## CdBe4Te5 (P-4m2), temperature: 300
HSE06 results
maximum directional lattice thermal conductivity κ<sub>lat</sub> at T = 300 K (BTE with HSE06 force constants): 15.44 W/(m·K)
orientation-averaged phonon thermal conductivity at 300 K excluding phonon-isotope scattering (BTE with the HSE06 hybrid functional): 13.70 W/(m·K)
four-phonon scattering fraction for heat-carrying phonons at 300 K (BTE, HSE06): 9.4 %
phonon mean-free-path at a normalised accumulated thermal conductivity of 0.5 at 300 K (Peierls–Boltzmann equation, HSE06): 63.0 nm
lattice contribution to the a-axis thermal conductivity at 300 K (HSE06 + BTE): 15.44 W/(m·K)
b-axis lattice thermal conductivity at 300 K (HSE06, phonon BTE): 15.44 W/(m·K)

## monoclinic ordered TlHg<sub>1.5</sub>Cd<sub>1.5</sub>SnAsSe<sub>6</sub> (C2)
r2SCAN+rVV10 results
magnetic moment per atom: 0.0 μB/atom

## CsAsS (C2/m)
HSE06+D3 results
calculated direct band gap: 0.66 eV
theoretical density: 3.98 g cm⁻³
energy relative to the most stable decomposition products: 187 meV/atom

## GaLaLi2S4 (I-42m, no. 121)
HSE06 results
calculated band gap: 3.1 eV

## sinoite (Si<sub>2</sub>ON<sub>2</sub>)
fully quasi-harmonic phonons in HSE06 (with r2SCAN's k-mesh correction) results
average linear thermal expansion coefficient at 300 K (HSE06, full QHA): 0.8 ×10⁻⁶ K⁻¹
experiment: linear thermal expansion coefficient = 4.3 10⁻⁶/K (ceramic, 298 to 1273 K)

## tetragonal Sn<sub>2</sub>Ge (I4<sub>1</sub>/amd)
r2SCAN results
V/N: 31 Å³ per atom

## monoclinic Hf<sub>3</sub>Sb<sub>2</sub>O<sub>9</sub> (C2)
r2SCAN results
enthalpy of formation: -2.8 eV atom⁻¹

## cubic Li<sub>3</sub>Bi (Fm-3m)
HSE06 results
calculated direct band gap: 1.63 eV

## TiGeO4 (Cmmm)
r2SCAN results
V/N: 10 Å³ per atom

## hexagonal YTa<sub>3</sub>O<sub>6</sub> (P6<sub>3</sub>/mcm), temperature: 300
r2SCAN results
κ<sub>ph</sub> ∥ c (300 K, BTE, r2SCAN): 9.87 W/(m·K)

## monoclinic Li<sub>2</sub>PbNiO<sub>4</sub> (P2/c)
r2SCAN+U results
magnetic moment per atom: 0.0 μB/atom

## tetragonal Fe<sub>4</sub>B<sub>6</sub>O<sub>13</sub> (I-42m)
r2SCAN+U results
K<sub>0</sub>: 191 GPa

## Cs2Te2S (Pnma)
a fit to the RPA's screening (on r2SCAN's bands) results
range-separation parameter: 1.13 Å⁻¹

## CuBe3AlO5 (R3m)
r2SCAN results
orientationally averaged coefficient of linear thermal expansion α<sub>L</sub> at 300 K from fully quasiharmonic r²SCAN calculations: 5.3 ×10⁻⁶ K⁻¹
proportion of the positive part of the thermal expansion coefficient α at 300 K cancelled by phonons with Grüneisen parameter γ < 0, from the r2SCAN functional: 1 %
ratio of lattice thermal conductivity to coefficient of linear thermal expansion at 300 K (r2SCAN): 17.12 MW/m

## monoclinic ordered K<sub>0.625</sub>Na<sub>0.25</sub>Li<sub>0.125</sub>Si (P2<sub>1</sub>)
HSE06 results
calculated direct band gap: 2.03 eV

## SrHfV2O8 (P21/c), temperature: 300
Boltzmann equation in PET-MAD, on a structure that the potential relaxed and DFT didn't results
coherence (tunnelling) conductivity normalised to total κ<sub>L</sub> at 300 K (BTE, MLIP force constants): 26.50 %
four-phonon scattering fraction for heat-carrying phonons at 300 K (BTE, MLIP): 2.0 %
Λ<sub>50</sub> at 300 K (phonon BTE, MLIP): 12.9 nm
phonon thermal conductivity along a at 300 K from the BTE with MLIP force constants: 2.44 W/(m·K)
phononic thermal conductivity κ<sub>ph</sub> parallel to the crystallographic b axis at 300 K from the BTE with a machine learning potential (MLP): 1.68 W/(m·K)
κ<sub>L</sub>,c(300 K) from MLIP + phonon BTE: 2.60 W/(m·K)

## orthorhombic ordered InSb<sub>0.75</sub>P<sub>0.25</sub>(010) surface (Pmm2)
r2SCAN+rVV10 results
γ<sub>surf</sub>: 0.6 J/m²

## orthorhombic LaSiP<sub>2</sub>F(010) surface (Pca2<sub>1</sub>)
r2SCAN results
γ<sub>surf</sub>: 0.8 J/m²

## orthorhombic Cu<sub>4</sub>ZnAl (Amm2), spin-orbit: if heavy
r2SCAN results
ρ<sub>ph</sub>(300 K) along the best-conducting direction (r2SCAN, SOC-corrected where applicable): 3.61 μΩ·cm
resistivity along the most resistive direction divided by that along the least resistive (r²SCAN, any spin-orbit correction included): 1.35
ρ<sub>ph</sub>(77 K) from Ziman's formula (r2SCAN, with any SOC correction): 0.63 μΩ·cm
(1/ρ)(dρ/dT) of the phonon-limited resistivity at 300 K in r2SCAN with any SOC correction: 0.368 % per K
electron transport relaxation time τ<sub>tr</sub> at 300 K (Drude model, r2SCAN, incl. any SOC correction): 17.0 fs
Drude plasma frequency from r2SCAN, SOC-corrected where applicable: 8.23 eV

## orthorhombic YTi<sub>2</sub>O<sub>5</sub> (Pmn2<sub>1</sub>)
r2SCAN+U results
K<sub>0</sub>: 103 GPa

## Ni3N (P6322)
r2SCAN results
V/N: 10 Å³ per atom

## ordered PdI1.5Br0.5 (P-1)
an optimally tuned hybrid with spin-orbit coupling results
calculated band gap: 2.1 eV

## monoclinic Sc<sub>3</sub>B<sub>3</sub>N (C2/m), spin-orbit: if heavy
r2SCAN results
r2SCAN resistivity of a square wire of width 8 nm at 300 K, including any spin-orbit correction: 58.9 μΩ·cm

## tetragonal Sr<sub>3</sub>LaAgMn<sub>2</sub>O<sub>9</sub> (I4mm)
r2SCAN+U results
magnetic moment per atom: 0.0 μB/atom